Calculated properties

Calculations on melt-quenched amorphous GeTe4 with r²SCAN+rVV10 (remark: a learned potential made the glass) yield a harmonic heat capacity at 500 K of 0.212 J/g·K and a harmonic heat capacity at 600 K of 0.212 J/g·K.
Calculations on Si-site In (In_Si) in melt-quenched amorphous Si2N2O (mean across sites) with HSE06 (remark: this method missed its lab check in oxides; a learned potential made the glass; only 1 of 6 sites gave a value) yield a vertical charge transition level above the VBM, charge -1 to 0 of 0.45 eV, an E_CBM − ε_vert(-1→0) of 4.17 eV, a vertical charge transition level above the VBM, charge -1 to -2 of 4.74 eV and an E_CBM − ε_vert(-1→-2) of -0.51 eV.
With HSE06, we obtain for interstitial Cl (Cl_i) in melt-quenched amorphous La2Si2O7 (remark: this method failed its lab check; a learned potential made the glass) a standard deviation of the thermodynamic transition level ε(+1/0) with respect to the VBM, over sites of 0.46 eV, a standard deviation of the thermodynamic transition level ε(0/-1) with respect to the VBM, over sites of 0.28 eV and a standard deviation of the thermodynamic transition level ε(+1/-1) with respect to the VBM, over sites of 0.36 eV.
With r²SCAN, we obtain for a-MoZr (atomic ratio Mo:Zr = 52:48) (remark: a learned potential made the glass) a density of 8.048 g cm⁻³, a mean coordination number (MCN) of 12.683, an average bond length d_avg of 3.048 angstrom and an energy of formation of 0.163 eV atom⁻¹.
With r²SCAN, we obtain for amorphous Fe56Co20B16Ta8 (remark: a learned potential made the glass; this method failed its lab check) a vibrational contribution to the thermal conductivity at 300 K of 0.76 W/mK.
With r²SCAN+rVV10, we obtain for melt-quenched amorphous Ti13.1Nb11Ta6.4O69.6 (remark: a learned potential made the glass) a harmonic heat capacity at 500 K of 0.559 J/g·K and a harmonic heat capacity at 600 K of 0.580 J/g·K.
Calculations on interstitial C (C_i) in melt-quenched amorphous Zr2Al2O7 (mean across sites) with HSE06 (remark: this method failed its lab check; a learned potential made the glass) yield a defect U_eff, charge state -3 of -1.02 eV.
Calculations on a-FeCoB (atomic ratio Fe:Co:B = 70:5:25) with r²SCAN (remark: a learned potential made the glass) yield a harmonic heat capacity at 100 K of 0.231 J/g·K, a harmonic heat capacity at 150 K of 0.334 J/g·K, a harmonic heat capacity at 200 K of 0.399 J/g·K, a harmonic heat capacity at 250 K of 0.441 J/g·K, a harmonic heat capacity at 300 K of 0.469 J/g·K and a harmonic heat capacity at 400 K of 0.503 J/g·K.